DFT results

Formula  Symmetry  System  Method  Remark  Surface energy [J/m2]
ordered Sn0.5Si0.5C(10-10) surface  P63mc  5.8 Å slab  MACE-MPA-0+D3(BJ) (machine-learned potential)  -  1.50
As2 Pd1(001) surface  Pa-3  12.0 Å slab  PBEsol  -  0.95
ordered Cd0.5Hg0.5Te(11-20) surface  R3m  9.4 Å slab  revTPSS  doubtful: it includes the strain energy of another functional's geometry  0.15
Hf2 N2 O1(101) surface  I4/mmm  7.4 Å slab  TPSS  doubtful: it includes the strain energy of another functional's geometry  1.06
Ni1 Pt1 Si1(110) surface  F-43m  9.8 Å slab  SevenNet-l3i5 (machine-learned potential)  -  1.30
AlTaO4  C2/m  (100) surface, 11.6 Å film  r2SCAN  -  1.66
HfTiO4  P21  (001) surface, 10.1 Å film  MS2  doubtful: it includes the strain energy of another functional's geometry  2.56
Al1 As3 In2(11-20) surface  P3m1  8.5 Å slab  PBE  -  0.48
ordered Cd0.5Hg0.5S0.5Te0.5(11-20) surface  R3m  6.6 Å slab  MACE-MPA-0 (machine-learned potential)  -  0.13
N2 Ta1 Zr1(10-10) surface  P-3m1  10.4 Å slab  PBE  doubtful: it includes the strain energy of another functional's geometry  1.60
C2 Ti1 V1(10-10) surface  R-3m  5.2 Å slab  PBE  -  3.65
Mo1 Nb1 Si4(100) surface  Cmmm  4.6 Å slab  PBE  -  1.93